Formula  Symmetry  Theory  Cell volume per atom [Å³ per atom]
Al2CS  P-3m1, No. 164  r2SCAN+rVV10  15